Simulation summary

r2SCAN on r2SCAN+rVV10 geometries gives a surface Ru atom (bonded to H and 9 Ru; level with the adsorbate-free surface's top heavy atom) beside intact adsorbed 2,2,6,6-tetramethyl-3,5-heptanedione (enol) on bare Ru(0001) slab (at a coverage of 0.63/nm²) a net Bader charge of the ruthenium atom in the ground state of 0.02 e and a Bader charge on core-ionised Ru, counting the hole's positive charge of -0.26 e.